1. RbBa3(N3)Te3 in P2/m: DD-r2SCANH with spin-orbit coupling calculated bandgap 3.0 eV
2. Zn(OH)2 in P2_12_12_1: HSE06 hybrid DFT calculated bandgap 4.9 eV